Calculated properties

α-cristobalite SiO$_2$(101) surface with 2.4 OSi(CH3)3 and 2.4 OH groups per nm², C atom (in a molecule with no bond to the surface; bonded to 3 H and C) of intact adsorbed EtCOOH, adsorbed at a surface density of 0.61 × 10¹⁴ per cm² by r²SCAN ΔSCF on r²SCAN+rVV10 geometries (remark: its lab check passed, but had no case like this; one of several forms of this termination; at best metastable, as a reacted form is lower) -> C 1s binding energy (referenced to the vacuum level of the adsorbate-free surface, calibrated to one measured line) 290.01 eV